DFT results

β-Si3N4(0001) with 6.0 OH and 6.0 NH per nm², inhibitor layer of bis(dimethylamino)dimethylsilane (bound by SiMe2(NMe2)2 + H* → SiC4H12N* + C2H7N), 1.50 nm² cell; optB88-vdW//r²SCAN+rVV10 (remark: r2SCAN+rVV10 missed its lab check on layers' densities and losses; the slab has a lower form); saturation coverage (until sites run out or further molecules gain over 0.6 eV less than the first) 2.0 molecules per nm²
bare Ru(0001), inhibitor layer of C6H6 (bound by C6H6 → C6H6*), 1.57 nm² cell; rev-vdW-DF2//r²SCAN+rVV10 (remark: r2SCAN+rVV10 missed its lab check on layers' densities and losses); saturation coverage (until sites run out or further molecules gain over 1.2 eV less than the first) 2.5 molecules per nm²
clean (110) facet of Mo, inhibitor layer of butanoic acid (bound by nPrCOOH → C4H7O* + O* + ½ H2), supercell area of 1.54 nm²; RPBE//r²SCAN+rVV10 (remark: r2SCAN+rVV10 missed its lab check on layers' densities and losses; the first product reacted further); saturation coverage (until sites run out or further molecules gain over 1.9 eV less than the first) 3.9 molecules per nm²
amorphous SiO2 with 4.1 OH per nm², inhibitor layer of butylphosphonic acid (bound by BuPO3H2 + OH* → PC4H10O3* + H2O), 1.45 nm² cell; rev-vdW-DF2//r²SCAN+rVV10 (remark: r2SCAN+rVV10 missed its lab check on layers' densities and losses; one patch of a glass that a learned potential made; the reference surface relaxed to a lower form; the slab has a lower form); saturation coverage (until sites run out or further molecules gain over 0.6 eV less than the first) 3.4 molecules per nm²